[r2SCAN] MgTi16Fe15 (Fm-3m): total magnetic moment per atom = 0.00 μB per atom
[r2SCAN] ThTa2O7 (C2/m): total magnetic moment per atom = 0.00 μB per atom